Computed values

When BaAl2AgGe (I4mm) is calculated with GGA-PBEsol, the lowest optical phonon at the zone centre (negative if imaginary) is 93.14 cm⁻¹, the resistivity from phonons at 300 K (in the basal plane) is 16.31 μΩ cm, the resistivity from phonons at 300 K (along c) is 141.5 μΩ cm, the electron-phonon coupling constant λ is 0.267 and the electrons' mean free path at 300 K is 12.12 nm. When orthorhombic IrNbTi2 (Ama2, no. 40) is calculated with GGA-PBEsol, the lowest optical phonon at the zone centre (negative if imaginary) is 121.6 cm⁻¹, the electron-phonon coupling constant λ is 0.653 and the electrons' mean free path at 300 K is 2.339 nm. When BaCa (Cmmm) (on the lattice of BaSr) is calculated with MACE-MPA-0 (machine-learned potential), the lowest optical phonon at the zone centre (negative if imaginary) is 32.16 cm⁻¹. We ran GGA-PBEsol on orthorhombic SiTiW (Pnma, no. 62) and found that its lowest optical phonon at the zone centre (negative if imaginary) is 109.7 cm⁻¹.